Calculated properties

Compound & System & Method & Remark & Core-level Ir 4f7/2 binding energy (from the Fermi level, calibrated to one measured line) [eV] & Core-level Ir 4f7/2 binding-energy shift (relative to the substrate's own line) [eV] \\
\hline
Ir(111) (clean surface) & surface Ir atom (bonded to 9 Ir, and to Si of the adsorbate; 0.1 Å above the adsorbate-free surface's top heavy atom) beside the adsorbed product of the step SiHMe3 → SiMe3* + H*, surface coverage 0.98 nm⁻² & RPBE ΔSCF on r2SCAN+rVV10 geometries & its lab check passed, but had no case like this; the product may have lower forms & 60.34 & -0.47 \\